An O atom (bonded to 2 In and 1 Zn; 2.83 Å from the defect) at interstitial H (charge +1; as a hydroxyl; nearest metals In at 2.5 Å, Ga at 2.6 Å, Zn at 2.6 Å, In at 2.6 Å and In at 2.7 Å) in amorphous In-Ga-Zn oxide (In:Ga:Zn = 3:1:1) was studied in r2SCAN (remark: such values missed their lab check; a learned potential made the glass), where its quadrupole coupling C_Q of ¹⁷O equals 4.27 MHz and its field-gradient asymmetry η equals 0.42.